First-principles data

Formula  Case  Theory  Remark  Result
interstitial C near the interface of amorphous HfO2 on amorphous InGaZn4O7  1.1 Å into the amorphous InGaZn4O7 from interface 2, bonded to 3 O at charge +4, bonded to 1 In + 2 O at charge 0  HSE06  one site in one model; one charge is only metastable; the glass itself may hold the carrier; includes a wider rearrangement of the stack; the defect moves or rebonds away from this site; not converged with the cell's size; an unsure charge correction; its depth differs with its charge; this method missed its lab check  transition level above valence band of amorphous InGaZn4O7 (+4/0) 3.21 eV; transition level below conduction band of amorphous InGaZn4O7 (+4/0) -0.73 eV; transition level above valence band of amorphous HfO2 (+4/0) 3.23 eV; transition level below conduction band of amorphous HfO2 (+4/0) 2.33 eV
O vacancy with added N near the amorphous Al2O3/amorphous InGaZn4O7 interface  6.4 angstroms inside the InGaZn4O7 (amorphous) from interface 1  HISS  one site in one model; a metastable level in HSE06; includes a wider rearrangement of the stack; the same calculation in HSE06 missed its lab check  transition level above valence band of amorphous InGaZn4O7 (+4/+3) 1.66 eV; transition level above valence band of amorphous InGaZn4O7 (+3/+2) 1.65 eV